Computed values

| formula | space group | functional | result |
|---|---|---|---|
| Cu-Au-Al compound Cu₄Au₃Al | Immm, no. 71 | r2SCAN | modulus of rigidity 44 GPa; tensile modulus 120 GPa |
| rock-salt niobium(IV) carbide | - | phonons alone in PBEsol, at 300 K | electron MFP at 300 K 4.2 nm |